Relaxed structures from a DFT study of these cases:
- MoO2Cl2 adsorbed on a full inhibitor layer of aniline (bound by aniline → C6H6N* + ½ H2; 3.0 per nm²) on bare Rh(111)
- the reaction MoO2Cl2 → MoO2Cl* + Cl* at a full inhibitor layer of aniline (bound by aniline → C6H6N* + ½ H2; 3.0 per nm²) on bare Rh(111)
- the reaction [C6H6N]* + MoO2Cl2 → Cl* + [C6H6N]MoO2Cl at a full inhibitor layer of aniline (bound by aniline → C6H6N* + ½ H2; 3.0 per nm²) on bare Rh(111)
- the reaction MoO2Cl2 → MoOCl2* + O* at a full inhibitor layer of aniline (bound by aniline → C6H6N* + ½ H2; 3.0 per nm²) on bare Rh(111)
- MoO2Cl2 adsorbed on a full inhibitor layer of aniline (bound by aniline → C6H6N* + ½ H2; 3.0 per nm²), less one molecule per cell, on bare Rh(111)
- the reaction MoO2Cl2 → MoO2Cl* + Cl* at a full inhibitor layer of aniline (bound by aniline → C6H6N* + ½ H2; 3.0 per nm²), less one molecule per cell, on bare Rh(111)

They can include metastable forms and reference structures, such as a clean host or a free molecule. Learned potentials proposed many of the starting structures, and made any amorphous part.

A slab (C18Cl2H18MoN3O2Rh64, net moment 6.9 μB), relaxed in r2SCAN+rVV10 with the first 32 atoms held:
108
Lattice="10.7142 0 0 -5.3571 9.2788 0 0 0 27.5" pbc="T T F"
Rh 0 1.546 6
Rh 2.679 1.546 6
Rh 5.357 1.546 6
Rh 8.036 1.546 6
Rh -1.339 3.866 6
Rh 1.339 3.866 6
Rh 4.018 3.866 6
Rh 6.696 3.866 6
Rh -2.679 6.186 6
Rh 0 6.186 6
Rh 2.679 6.186 6
Rh 5.357 6.186 6
Rh -4.018 8.506 6
Rh -1.339 8.506 6
Rh 1.339 8.506 6
Rh 4.018 8.506 6
Rh 1.339 0.773 8.187
Rh 4.018 0.773 8.187
Rh 6.696 0.773 8.187
Rh 9.375 0.773 8.187
Rh 0 3.093 8.187
Rh 2.679 3.093 8.187
Rh 5.357 3.093 8.187
Rh 8.036 3.093 8.187
Rh -1.339 5.413 8.187
Rh 1.339 5.413 8.187
Rh 4.018 5.413 8.187
Rh 6.696 5.413 8.187
Rh -2.679 7.732 8.187
Rh 0 7.732 8.187
Rh 2.679 7.732 8.187
Rh 5.357 7.732 8.187
Rh 1.328 2.331 10.314
Rh 4.017 2.333 10.331
Rh 6.684 2.324 10.331
Rh 9.343 2.317 10.336
Rh 8.027 4.652 10.34
Rh 6.695 6.957 10.342
Rh -5.355 9.275 10.322
Rh -2.672 9.276 10.343
Rh 2.656 4.65 10.355
Rh 5.33 4.642 10.367
Rh -0.001 4.66 10.365
Rh -1.333 6.953 10.389
Rh 1.343 6.973 10.397
Rh 4.019 6.959 10.39
Rh -0.015 9.27 10.357
Rh 2.681 9.269 10.352
Rh -0.044 1.568 12.414
Rh 2.674 1.559 12.433
Rh 5.306 1.568 12.459
Rh -1.392 3.83 12.464
Rh 6.686 3.839 12.471
Rh 2.725 6.175 12.537
Rh 5.383 6.209 12.541
Rh -4.028 8.571 12.531
Rh 8.024 1.535 12.578
Rh 1.261 3.816 12.598
Rh -2.65 6.122 12.609
Rh 0.041 6.264 12.609
Rh -1.388 8.5 12.598
Rh 4.053 8.524 12.588
Rh 1.342 8.585 12.565
Rh 4.017 3.85 12.667
N 7.262 0.522 14.208
C 5.888 6.702 14.543
C 5.991 8.151 14.541
C 1.76 3.031 14.605
C 0.901 4.154 14.649
C 1.444 5.486 14.643
C 2.876 5.666 14.619
C 7.123 5.959 14.63
C -2.21 8.031 14.596
C -3.445 8.788 14.593
H 2.635 9.226 14.631
H 10.321 0.564 14.66
C 3.197 3.182 14.654
C 3.738 4.491 14.699
N 0.557 6.501 14.663
C -2.329 6.588 14.679
H 1.075 7.376 14.749
N 4.781 8.842 14.753
H 1.315 2.094 14.9
H 7.413 3.03 14.919
H 1.971 0.524 14.96
H 3.793 2.355 15.027
H -0.131 4.033 14.961
H 7.054 4.936 14.971
H -1.477 6.052 15.065
H 3.22 6.589 15.068
H -1.371 8.485 15.112
H 4.714 4.586 15.151
H 5.074 6.342 15.152
C 6.513 1.138 15.262
C 6.709 2.491 15.549
H 0.28 8.593 15.993
C 5.721 0.382 16.13
O 2.732 8.018 16.526
Cl -0.785 1.831 16.604
C 6.113 3.077 16.659
H 6.313 4.116 16.897
Mo 4.16 8.804 17.003
C 5.1 0.976 17.22
O 5.399 7.676 17.215
C 5.288 2.327 17.488
H 4.489 0.369 17.878
H 4.821 2.78 18.353
Cl 9.018 0.106 19.163

A slab (C18Cl2H18MoN3O2Rh64, net moment 6.9 μB), relaxed in r2SCAN+rVV10 with the first 32 atoms held:
108
Lattice="10.7142 0 0 -5.3571 9.2788 0 0 0 27.5" pbc="T T F"
Rh 0 1.546 6
Rh 2.679 1.546 6
Rh 5.357 1.546 6
Rh 8.036 1.546 6
Rh -1.339 3.866 6
Rh 1.339 3.866 6
Rh 4.018 3.866 6
Rh 6.696 3.866 6
Rh -2.679 6.186 6
Rh 0 6.186 6
Rh 2.679 6.186 6
Rh 5.357 6.186 6
Rh -4.018 8.506 6
Rh -1.339 8.506 6
Rh 1.339 8.506 6
Rh 4.018 8.506 6
Rh 1.339 0.773 8.187
Rh 4.018 0.773 8.187
Rh 6.696 0.773 8.187
Rh 9.375 0.773 8.187
Rh 0 3.093 8.187
Rh 2.679 3.093 8.187
Rh 5.357 3.093 8.187
Rh 8.036 3.093 8.187
Rh -1.339 5.413 8.187
Rh 1.339 5.413 8.187
Rh 4.018 5.413 8.187
Rh 6.696 5.413 8.187
Rh -2.679 7.732 8.187
Rh 0 7.732 8.187
Rh 2.679 7.732 8.187
Rh 5.357 7.732 8.187
Rh 8.029 0.021 10.345
Rh 1.334 2.334 10.313
Rh 4.021 2.333 10.333
Rh 6.686 2.327 10.342
Rh 9.343 2.312 10.342
Rh 8.027 4.65 10.343
Rh -5.344 9.277 10.309
Rh -2.673 9.274 10.348
Rh -0.013 4.645 10.39
Rh 2.662 4.638 10.351
Rh 5.35 4.636 10.392
Rh -1.336 6.949 10.387
Rh 4.022 6.932 10.351
Rh -4.018 6.961 10.354
Rh 1.337 6.954 10.378
Rh -0.015 9.266 10.356
Rh -0.021 1.545 12.423
Rh 2.68 1.566 12.433
Rh 4.047 8.499 12.406
Rh 5.307 1.553 12.463
Rh -1.377 3.846 12.473
Rh 6.665 3.85 12.482
Rh 2.73 6.178 12.541
Rh 1.34 8.533 12.506
Rh 1.274 3.816 12.606
Rh -2.669 6.153 12.588
Rh 0.037 6.244 12.603
Rh 5.386 6.265 12.617
Rh -1.372 8.497 12.598
Rh -4.037 8.607 12.608
Rh 8.025 1.462 12.748
Rh 4.028 3.869 12.693
N 7.43 0.096 14.263
H 2.887 8.801 14.49
H 10.107 0.613 14.594
C 1.828 3.067 14.622
Cl 8.462 3.087 14.588
C 2.876 5.746 14.641
C 5.905 6.943 14.634
C -2.026 7.944 14.611
C -3.157 8.837 14.612
C 3.256 3.269 14.663
C 0.95 4.167 14.667
C 3.774 4.591 14.72
C 1.45 5.515 14.655
C 7.04 6.056 14.652
C -2.337 6.524 14.663
N 0.504 6.472 14.664
C -4.516 8.376 14.655
H 5.781 2.136 14.811
H 0.927 7.39 14.771
H 1.423 2.106 14.907
H 2.393 0.562 14.963
H 3.848 2.441 15.019
H -0.073 4.033 14.987
H 6.875 5.036 14.977
H -1.567 5.87 15.041
H 3.21 6.673 15.097
H 4.747 4.725 15.175
H 5.053 6.658 15.239
H -1.141 8.278 15.15
N 5.205 9.234 15.248
C 6.789 0.376 15.484
C 5.909 1.447 15.646
H 2.388 8.002 16.486
C 1.691 8.827 16.586
C 5.284 1.659 16.868
H 4.617 2.503 16.996
Mo -0.069 0.281 17.156
O 1.553 0.599 17.536
O 9.701 1.639 17.479
C 1.057 9.037 17.8
C 5.521 0.812 17.945
Cl 4.616 7.675 18.265
H 1.27 8.376 18.631
H 5.022 0.984 18.89

A slab (C18Cl2H18MoN3O2Rh64, net moment 7 μB), relaxed in r2SCAN+rVV10 with the first 32 atoms held:
108
Lattice="10.7142 0 0 -5.3571 9.2788 0 0 0 27.5" pbc="T T F"
Rh 0 1.546 6
Rh 2.679 1.546 6
Rh 5.357 1.546 6
Rh 8.036 1.546 6
Rh -1.339 3.866 6
Rh 1.339 3.866 6
Rh 4.018 3.866 6
Rh 6.696 3.866 6
Rh -2.679 6.186 6
Rh 0 6.186 6
Rh 2.679 6.186 6
Rh 5.357 6.186 6
Rh -4.018 8.506 6
Rh -1.339 8.506 6
Rh 1.339 8.506 6
Rh 4.018 8.506 6
Rh 1.339 0.773 8.187
Rh 4.018 0.773 8.187
Rh 6.696 0.773 8.187
Rh 9.375 0.773 8.187
Rh 0 3.093 8.187
Rh 2.679 3.093 8.187
Rh 5.357 3.093 8.187
Rh 8.036 3.093 8.187
Rh -1.339 5.413 8.187
Rh 1.339 5.413 8.187
Rh 4.018 5.413 8.187
Rh 6.696 5.413 8.187
Rh -2.679 7.732 8.187
Rh 0 7.732 8.187
Rh 2.679 7.732 8.187
Rh 5.357 7.732 8.187
Rh 8.028 0.02 10.342
Rh 1.334 2.334 10.312
Rh 4.023 2.335 10.333
Rh 6.687 2.328 10.344
Rh 9.342 2.313 10.342
Rh 8.025 4.65 10.343
Rh -5.343 9.276 10.308
Rh -2.673 9.276 10.347
Rh -0.013 4.644 10.387
Rh 2.663 4.638 10.351
Rh 5.353 4.635 10.404
Rh -1.337 6.948 10.387
Rh 4.025 6.929 10.351
Rh -4.019 6.962 10.355
Rh 1.338 6.953 10.378
Rh -0.015 9.266 10.354
Rh -0.021 1.547 12.424
Rh 2.682 1.57 12.43
Rh 4.046 8.499 12.4
Rh 5.306 1.551 12.462
Rh 6.669 3.849 12.5
Rh -1.37 3.855 12.47
Rh 2.726 6.181 12.54
Rh 1.337 8.525 12.507
Rh 1.274 3.816 12.603
Rh -2.671 6.164 12.578
Rh 0.032 6.242 12.603
Rh 5.385 6.272 12.626
Rh -1.37 8.499 12.596
Rh -4.035 8.615 12.607
Rh 8.027 1.45 12.717
Rh 4.028 3.874 12.7
N 7.448 0.079 14.259
Cl 8.302 3.148 14.529
H 2.901 8.774 14.471
H 10.036 0.591 14.569
C 1.824 3.071 14.614
C 2.844 5.755 14.638
C 5.876 7.008 14.644
C -2.034 7.941 14.608
C -3.141 8.858 14.616
C 3.25 3.286 14.667
C 0.929 4.158 14.661
C 3.756 4.612 14.723
C 1.418 5.511 14.656
C 6.987 6.098 14.669
C -2.378 6.528 14.659
N 0.472 6.465 14.675
C -4.51 8.434 14.659
H 5.674 2.004 14.788
H 0.898 7.381 14.787
H 1.431 2.102 14.886
H 2.437 0.582 14.952
H 3.844 2.465 15.034
H -0.094 4.01 14.98
H 6.797 5.086 15
H -1.623 5.856 15.037
H 3.163 6.683 15.102
H -1.137 8.255 15.138
N 10.598 0.048 15.248
H 4.726 4.758 15.181
H 5.008 6.742 15.235
C 6.823 0.348 15.489
C 5.867 1.352 15.641
H 2.567 8.081 16.515
C 1.808 8.851 16.606
C 5.242 1.544 16.865
H 4.503 2.328 16.984
Mo 0.021 0.548 17.111
O -0.957 1.904 17.333
O 1.643 0.945 17.413
C 1.18 9.046 17.827
C 5.563 0.747 17.96
Cl 4.792 8.042 18.413
H 1.46 8.429 18.672
H 5.065 0.904 18.907

A slab (C18Cl2H18MoN3O2Rh64, net moment 6.2 μB), relaxed in r2SCAN+rVV10 with the first 32 atoms held:
108
Lattice="10.7142 0 0 -5.3571 9.2788 0 0 0 27.5" pbc="T T F"
Rh 0 1.546 6
Rh 2.679 1.546 6
Rh 5.357 1.546 6
Rh 8.036 1.546 6
Rh -1.339 3.866 6
Rh 1.339 3.866 6
Rh 4.018 3.866 6
Rh 6.696 3.866 6
Rh -2.679 6.186 6
Rh 0 6.186 6
Rh 2.679 6.186 6
Rh 5.357 6.186 6
Rh -4.018 8.506 6
Rh -1.339 8.506 6
Rh 1.339 8.506 6
Rh 4.018 8.506 6
Rh 1.339 0.773 8.187
Rh 4.018 0.773 8.187
Rh 6.696 0.773 8.187
Rh 9.375 0.773 8.187
Rh 0 3.093 8.187
Rh 2.679 3.093 8.187
Rh 5.357 3.093 8.187
Rh 8.036 3.093 8.187
Rh -1.339 5.413 8.187
Rh 1.339 5.413 8.187
Rh 4.018 5.413 8.187
Rh 6.696 5.413 8.187
Rh -2.679 7.732 8.187
Rh 0 7.732 8.187
Rh 2.679 7.732 8.187
Rh 5.357 7.732 8.187
Rh -0.003 0.009 10.322
Rh 2.685 0.002 10.332
Rh 1.332 2.327 10.316
Rh 4.021 2.336 10.342
Rh 9.34 2.317 10.301
Rh 2.662 4.639 10.349
Rh 6.695 6.959 10.343
Rh -0.015 9.272 10.341
Rh 6.703 2.315 10.38
Rh -0.011 4.649 10.378
Rh 5.342 4.639 10.363
Rh 8.029 4.641 10.355
Rh -1.337 6.947 10.386
Rh 1.343 6.951 10.355
Rh 4.019 6.96 10.385
Rh 2.682 9.277 10.374
Rh -0.037 1.583 12.416
Rh 2.686 1.55 12.437
Rh 1.322 8.537 12.448
Rh 5.357 1.536 12.488
Rh -1.394 3.851 12.51
Rh 6.658 3.852 12.486
Rh 2.712 6.178 12.533
Rh 5.371 6.216 12.549
Rh -4.03 8.571 12.511
Rh 1.308 3.832 12.599
Rh -2.664 6.134 12.609
Rh 0.024 6.244 12.607
Rh -1.379 8.502 12.6
Rh 4.003 8.523 12.575
Rh 4.023 3.845 12.68
Rh 7.922 1.499 13.007
O -1.189 2.397 13.835
H 10.303 0.605 14.453
C 5.88 6.738 14.549
C -4.716 8.182 14.501
C 1.799 3.088 14.633
C 2.892 5.733 14.623
C 7.114 5.994 14.635
C -2.208 8.064 14.599
C -3.443 8.825 14.569
N 4.768 8.881 14.643
C 3.233 3.245 14.671
C 0.939 4.206 14.663
C 3.763 4.559 14.698
C 1.464 5.544 14.651
N 0.548 6.535 14.67
C -2.336 6.621 14.682
H 1.024 7.434 14.75
H 1.849 9.162 14.763
H 1.967 0.562 14.931
H 1.355 2.15 14.927
N 7.602 0.789 15.033
H 3.837 2.427 15.047
H -0.094 4.077 14.959
H 7.039 4.969 14.968
H 4.742 4.66 15.139
H -1.486 6.079 15.064
H 3.243 6.656 15.064
H -1.376 8.516 15.134
H 5.077 6.407 15.191
H 7.585 3.325 15.638
C 6.62 1.445 15.825
C 6.75 2.807 16.094
H 0.198 8.922 16.322
Mo 3.777 9.218 16.431
C 5.608 0.719 16.461
C 5.898 3.428 16.992
O 2.728 8.033 16.954
H 6.034 4.48 17.225
C 4.738 1.35 17.341
Cl 9.331 1.948 17.535
Cl 5.757 8.522 17.493
C 4.88 2.707 17.612
H 3.961 0.774 17.831
H 4.214 3.196 18.312

A slab (C18Cl2H18MoN3O2Rh64, net moment 6.1 μB), relaxed in r2SCAN+rVV10 with the first 32 atoms held:
108
Lattice="10.7142 0 0 -5.3571 9.2788 0 0 0 27.5" pbc="T T F"
Rh 0 1.546 6
Rh 2.679 1.546 6
Rh 5.357 1.546 6
Rh 8.036 1.546 6
Rh -1.339 3.866 6
Rh 1.339 3.866 6
Rh 4.018 3.866 6
Rh 6.696 3.866 6
Rh -2.679 6.186 6
Rh 0 6.186 6
Rh 2.679 6.186 6
Rh 5.357 6.186 6
Rh -4.018 8.506 6
Rh -1.339 8.506 6
Rh 1.339 8.506 6
Rh 4.018 8.506 6
Rh 1.339 0.773 8.187
Rh 4.018 0.773 8.187
Rh 6.696 0.773 8.187
Rh 9.375 0.773 8.187
Rh 0 3.093 8.187
Rh 2.679 3.093 8.187
Rh 5.357 3.093 8.187
Rh 8.036 3.093 8.187
Rh -1.339 5.413 8.187
Rh 1.339 5.413 8.187
Rh 4.018 5.413 8.187
Rh 6.696 5.413 8.187
Rh -2.679 7.732 8.187
Rh 0 7.732 8.187
Rh 2.679 7.732 8.187
Rh 5.357 7.732 8.187
Rh 2.685 0 10.343
Rh 1.331 2.324 10.328
Rh 4.011 2.332 10.345
Rh 6.693 2.325 10.347
Rh 9.362 2.327 10.27
Rh -4.018 6.96 10.349
Rh -5.355 9.278 10.333
Rh 2.663 4.641 10.35
Rh 5.337 4.64 10.361
Rh -2.682 4.652 10.351
Rh -0.008 4.654 10.384
Rh 1.344 6.949 10.359
Rh -1.334 6.952 10.387
Rh 4.023 6.959 10.389
Rh -0.009 9.269 10.352
Rh 2.694 9.27 10.381
Rh -0.05 1.57 12.441
Rh 2.687 1.55 12.448
Rh 5.359 1.536 12.49
Rh 6.656 3.849 12.468
Rh -1.392 3.85 12.514
Rh 2.714 6.175 12.528
Rh 1.334 8.543 12.481
Rh -4.023 8.566 12.523
Rh 7.988 1.547 12.57
Rh 1.293 3.829 12.593
Rh -2.656 6.138 12.607
Rh 5.378 6.21 12.552
Rh 0.031 6.257 12.614
Rh -1.368 8.51 12.607
Rh 4.012 8.517 12.641
Rh 4.02 3.844 12.674
O 9.348 2.304 13.802
C 5.978 8.138 14.549
C 1.745 3.083 14.626
C 0.903 4.217 14.649
C 1.452 5.55 14.639
C 2.884 5.708 14.608
C 7.139 5.95 14.64
C 5.897 6.685 14.561
C -2.218 8.048 14.61
C -3.463 8.794 14.589
H 10.28 0.534 14.656
C 3.181 3.217 14.666
C 3.735 4.521 14.699
C -2.322 6.602 14.686
N 0.571 6.572 14.66
N 4.743 8.807 14.708
H 7.795 0.224 14.781
H 1.064 7.46 14.806
H 1.936 0.532 14.948
H 1.289 2.153 14.931
H -0.132 4.104 14.949
H 3.769 2.39 15.05
H 7.088 4.915 14.97
H 3.249 6.631 15.036
H -1.458 6.076 15.062
H -1.377 8.51 15.128
H 4.707 4.605 15.16
H 5.093 6.322 15.18
N 7.599 0.017 15.771
H 7.551 2.666 15.801
C 6.56 0.831 16.289
C 6.675 2.226 16.269
Mo 3.875 8.785 16.777
C 5.466 0.248 16.928
C 5.743 3.011 16.935
H 5.88 4.086 16.991
O 4.067 7.132 17.009
H 0.048 8.444 16.974
Cl 0.37 0.892 17.222
C 4.51 1.042 17.553
C 4.653 2.425 17.574
H 3.667 0.577 18.053
H 3.93 3.041 18.095
Cl 8.293 0.19 18.773

A slab (C18H18N3Rh64, net moment 7 μB), relaxed in r2SCAN+rVV10 with the first 32 atoms held:
103
Lattice="10.7142 0 0 -5.3571 9.2788 0 0 0 27.5" pbc="T T F"
Rh 0 1.546 6
Rh 2.679 1.546 6
Rh 5.357 1.546 6
Rh 8.036 1.546 6
Rh -1.339 3.866 6
Rh 1.339 3.866 6
Rh 4.018 3.866 6
Rh 6.696 3.866 6
Rh -2.679 6.186 6
Rh 0 6.186 6
Rh 2.679 6.186 6
Rh 5.357 6.186 6
Rh -4.018 8.506 6
Rh -1.339 8.506 6
Rh 1.339 8.506 6
Rh 4.018 8.506 6
Rh 1.339 0.773 8.187
Rh 4.018 0.773 8.187
Rh 6.696 0.773 8.187
Rh 9.375 0.773 8.187
Rh 0 3.093 8.187
Rh 2.679 3.093 8.187
Rh 5.357 3.093 8.187
Rh 8.036 3.093 8.187
Rh -1.339 5.413 8.187
Rh 1.339 5.413 8.187
Rh 4.018 5.413 8.187
Rh 6.696 5.413 8.187
Rh -2.679 7.732 8.187
Rh 0 7.732 8.187
Rh 2.679 7.732 8.187
Rh 5.357 7.732 8.187
Rh 2.687 0.006 10.327
Rh 1.325 2.337 10.321
Rh 4.022 2.339 10.341
Rh 6.683 2.313 10.345
Rh 9.333 2.312 10.346
Rh 8.019 4.657 10.344
Rh 1.349 6.973 10.34
Rh 6.692 6.958 10.341
Rh 5.353 9.275 10.315
Rh 2.662 4.642 10.351
Rh 5.33 4.643 10.374
Rh -0.015 4.662 10.36
Rh -1.345 6.968 10.353
Rh 4.023 6.956 10.377
Rh 0 9.267 10.383
Rh 2.671 9.253 10.4
Rh -0.029 1.577 12.419
Rh 2.688 1.575 12.433
Rh 5.323 1.557 12.475
Rh -1.392 3.829 12.466
Rh 6.691 3.848 12.475
Rh 2.741 6.159 12.53
Rh 0.004 6.26 12.465
Rh -3.992 8.581 12.503
Rh 8.004 1.533 12.606
Rh 1.253 3.839 12.63
Rh -2.632 6.137 12.645
Rh 5.417 6.204 12.566
Rh -1.395 8.532 12.592
Rh 4.115 8.528 12.551
Rh 4.02 3.859 12.717
Rh 1.376 8.485 12.876
N 0.816 6.995 14.237
N 7.501 0.533 14.329
C 1.614 5.842 14.464
C -4.698 8.166 14.536
C 0.914 4.57 14.593
C 3.027 5.881 14.629
C 5.999 6.705 14.566
C -2.159 8.196 14.615
N 4.772 8.774 14.587
C -3.451 8.877 14.57
H 2.944 9.251 14.634
H 10.261 0.502 14.724
C 1.638 3.353 14.686
C 3.083 3.368 14.711
C 3.762 4.615 14.732
C -3.438 6.029 14.665
C -2.214 6.739 14.685
H 1.889 0.642 14.87
H 6.141 2.786 14.851
H -0.135 4.589 14.871
H 1.116 2.474 15.046
H 7.272 5.009 15.041
H 3.476 6.807 14.969
H 0.219 7.276 15.012
H 3.593 2.487 15.085
H -1.357 6.215 15.084
H 4.743 4.63 15.184
H 5.23 6.326 15.222
H -1.375 8.699 15.188
C 6.766 0.845 15.489
C 6.102 2.059 15.663
H 1.955 8.266 16.425
C 1.407 9.195 16.545
C 5.447 2.333 16.859
H 4.958 3.291 16.994
C 6.091 0.189 17.726
C 5.427 1.402 17.89
H 0.74 8.738 18.527
H 4.913 1.624 18.817

A slab (C18Cl2H18MoN3O2Rh64, net moment 7.3 μB), relaxed in r2SCAN+rVV10 with the first 32 atoms held:
108
Lattice="10.7142 0 0 -5.3571 9.2788 0 0 0 27.5" pbc="T T F"
Rh 0 1.546 6
Rh 2.679 1.546 6
Rh 5.357 1.546 6
Rh 8.036 1.546 6
Rh -1.339 3.866 6
Rh 1.339 3.866 6
Rh 4.018 3.866 6
Rh 6.696 3.866 6
Rh -2.679 6.186 6
Rh 0 6.186 6
Rh 2.679 6.186 6
Rh 5.357 6.186 6
Rh -4.018 8.506 6
Rh -1.339 8.506 6
Rh 1.339 8.506 6
Rh 4.018 8.506 6
Rh 1.339 0.773 8.187
Rh 4.018 0.773 8.187
Rh 6.696 0.773 8.187
Rh 9.375 0.773 8.187
Rh 0 3.093 8.187
Rh 2.679 3.093 8.187
Rh 5.357 3.093 8.187
Rh 8.036 3.093 8.187
Rh -1.339 5.413 8.187
Rh 1.339 5.413 8.187
Rh 4.018 5.413 8.187
Rh 6.696 5.413 8.187
Rh -2.679 7.732 8.187
Rh 0 7.732 8.187
Rh 2.679 7.732 8.187
Rh 5.357 7.732 8.187
Rh 0 0.006 10.31
Rh 2.69 0.004 10.326
Rh 1.331 2.335 10.314
Rh 4.022 2.344 10.338
Rh 9.34 2.309 10.331
Rh 6.692 6.958 10.341
Rh -0.013 9.276 10.337
Rh 8.043 0.012 10.372
Rh 6.705 2.314 10.364
Rh -0.009 4.641 10.388
Rh 2.667 4.643 10.354
Rh 5.348 4.641 10.374
Rh 8.028 4.645 10.357
Rh -1.336 6.944 10.382
Rh 1.346 6.953 10.357
Rh 4.021 6.968 10.398
Rh -0.035 1.561 12.389
Rh 2.694 1.556 12.43
Rh 1.331 8.551 12.436
Rh 5.335 1.529 12.486
Rh -1.393 3.823 12.48
Rh 6.667 3.818 12.476
Rh 2.72 6.19 12.539
Rh -4.024 8.568 12.501
Rh 1.277 3.81 12.627
Rh -2.68 6.14 12.599
Rh 0.025 6.227 12.582
Rh 5.372 6.238 12.575
Rh -1.371 8.495 12.579
Rh 4.012 8.573 12.603
Rh 4.028 3.859 12.678
Rh 7.848 1.421 13.27
H -0.288 0.729 14.48
C -4.676 8.266 14.509
C -3.374 8.858 14.54
C 1.537 5.571 14.626
C 2.957 5.774 14.629
C 7.093 6.036 14.648
N 0.572 6.522 14.613
C 5.883 6.822 14.576
C -2.164 8.057 14.576
C 1.87 3.109 14.652
Cl 8.852 3.12 14.693
C 3.303 3.275 14.662
C 1.028 4.234 14.684
C 3.828 4.594 14.7
C -2.335 6.62 14.668
H 0.982 7.453 14.656
N 4.84 9.019 14.675
H 2.084 0.601 14.869
H 2.076 8.774 14.857
H 1.439 2.181 15.001
H 3.912 2.457 15.025
H 0.02 4.142 15.043
H 7.003 5.012 14.995
H -1.502 6.048 15.046
H 4.813 4.7 15.133
H 3.299 6.697 15.079
H -1.316 8.487 15.105
N 7.57 0.456 15.173
H 5.078 6.51 15.225
H 6.715 2.931 15.784
C 6.442 0.817 15.996
C 6.144 2.154 16.269
H 0.613 8.059 16.535
Mo 9.238 0.03 16.612
C 0.358 9.104 16.662
C 5.154 2.482 17.184
O 3.134 7.918 17.226
H 4.956 3.526 17.398
Cl -4.658 9.13 17.419
C 4.695 0.161 17.544
O 8.791 1.415 17.468
C 4.411 1.492 17.817
H -1.219 8.65 18.034
H 3.63 1.754 18.52

A slab (C12Cl2H12MoN2O2Rh64, net moment 7.5 μB), relaxed in r2SCAN+rVV10 with the first 32 atoms held:
95
Lattice="10.7142 0 0 -5.3571 9.2788 0 0 0 22.5" pbc="T T F"
Rh 0 1.546 6
Rh 2.679 1.546 6
Rh 5.357 1.546 6
Rh 8.036 1.546 6
Rh -1.339 3.866 6
Rh 1.339 3.866 6
Rh 4.018 3.866 6
Rh 6.696 3.866 6
Rh -2.679 6.186 6
Rh 0 6.186 6
Rh 2.679 6.186 6
Rh 5.357 6.186 6
Rh -4.018 8.506 6
Rh -1.339 8.506 6
Rh 1.339 8.506 6
Rh 4.018 8.506 6
Rh 1.339 0.773 8.187
Rh 4.018 0.773 8.187
Rh 6.696 0.773 8.187
Rh 9.375 0.773 8.187
Rh 0 3.093 8.187
Rh 2.679 3.093 8.187
Rh 5.357 3.093 8.187
Rh 8.036 3.093 8.187
Rh -1.339 5.413 8.187
Rh 1.339 5.413 8.187
Rh 4.018 5.413 8.187
Rh 6.696 5.413 8.187
Rh -2.679 7.732 8.187
Rh 0 7.732 8.187
Rh 2.679 7.732 8.187
Rh 5.357 7.732 8.187
Rh 2.699 0.014 10.303
Rh 8.027 0.005 10.338
Rh 10.706 0 10.289
Rh -1.338 2.324 10.337
Rh 6.68 2.333 10.345
Rh 1.336 6.943 10.349
Rh 6.691 6.946 10.331
Rh 1.315 2.327 10.367
Rh 4.009 2.344 10.368
Rh -0.022 4.635 10.415
Rh 2.655 4.638 10.366
Rh 5.336 4.639 10.373
Rh 8.026 4.645 10.367
Rh -1.341 6.939 10.38
Rh 4.02 6.952 10.381
Rh -0.013 9.276 10.352
Rh 2.678 1.569 12.433
Rh -3.975 8.535 12.414
Rh 7.998 1.554 12.511
Rh 6.645 3.864 12.484
Rh 2.705 6.215 12.531
Rh -1.366 8.482 12.549
Rh 1.347 8.519 12.458
Rh 4.007 8.546 12.521
Rh -0.035 1.477 12.564
Rh 5.303 1.526 12.582
Rh -1.399 3.819 12.555
Rh -2.691 6.153 12.617
Rh 0.013 6.25 12.6
Rh 5.369 6.253 12.599
Rh 1.262 3.816 12.66
Rh 3.996 3.901 12.719
N 10.326 0.107 14.17
C -4.641 8.506 14.384
C -3.298 9.004 14.463
O 5.137 1.163 14.588
C 1.471 5.756 14.634
C 2.891 5.965 14.641
N 0.53 6.725 14.621
C 5.831 7.07 14.558
C -2.152 8.133 14.584
H 2.217 0.775 14.682
C 1.823 3.294 14.714
C 3.254 3.482 14.749
C 0.964 4.409 14.682
C 3.77 4.8 14.743
C 6.983 6.209 14.69
C -2.407 6.71 14.685
H 0.961 7.648 14.736
Mo 6.884 1.554 14.8
Cl 8.74 3.263 14.847
H 9.681 0.265 14.947
H -0.049 4.318 15.03
H 3.211 6.926 15.029
H 1.394 2.362 15.06
H 3.874 2.682 15.135
H 6.828 5.213 15.091
H -1.618 6.1 15.097
H -1.28 8.533 15.095
H 4.755 4.921 15.167
H 4.974 6.828 15.17
O 7.645 0.178 15.457
Cl 6.247 2.971 16.598
